DFT results

Q: What does r2SCAN give for orthorhombic MoRuP?
A: The percentage change in lattice constant a for a volume change of 1% is 0.40, the per cent change in b-axis length for a unit-cell volume change of 1 per cent is 0.32 and the percent expansion of the c axis for 1% volume expansion is 0.28.

Q: What does r2SCAN give for magnesium orthovanadate (space group Cmce, No. 64)?
A: The percentage change in lattice constant a for a volume change of 1% is 0.38, the per cent change in b-axis length for a unit-cell volume change of 1 per cent is 0.29 and the percent expansion of the c axis for 1% volume expansion is 0.32.

Task: estimate the r2SCAN result for lanthanum hafnium oxide (space group Cmc2_1, No. 36).
Answer: percentage change in lattice constant a for a volume change of 1% 0.09, per cent change in b-axis length for a unit-cell volume change of 1 per cent 0.58 and percent expansion of the c axis for 1% volume expansion 0.33

Task: estimate the r²SCAN+rVV10 result for CsMo3Se3 (space group P6_3/m, No. 176).
Answer: percentage change in lattice constant a for a volume change of 1% 0.46 and percent expansion of the c axis for 1% volume expansion 0.08

Q: What does r2SCAN give for BaGe3 (space group P63/mmc) (remark: In frozen waves, with the same functional and other k-points, the mode nearest to the one at 124 cm⁻¹ lies at 114, so that frequency is doubtful; In frozen waves, with the same functional and other k-points, the mode nearest to the one at 168 cm⁻¹ lies at 180, so that frequency is doubtful)?
A: The percentage change in lattice constant a for a volume change of 1% is 0.33 and the percent expansion of the c axis for 1% volume expansion is 0.34.

Q: What does r2SCAN give for LaNiP (space group P63/mmc)?
A: The percentage change in lattice constant a for a volume change of 1% is 0.27 and the percent expansion of the c axis for 1% volume expansion is 0.45.

Task: estimate the r²SCAN+U result for alpha-nickel molybdate.
Answer: percentage change in lattice constant a for a volume change of 1% 0.34, per cent change in b-axis length for a unit-cell volume change of 1 per cent 0.40 and percent expansion of the c axis for 1% volume expansion 0.19

Q: What does r2SCAN give for Ba2Ir3O8 (space group C2/m, No. 12)?
A: The percentage change in lattice constant a for a volume change of 1% is 0.62, the per cent change in b-axis length for a unit-cell volume change of 1 per cent is 0.23 and the percent expansion of the c axis for 1% volume expansion is 0.16.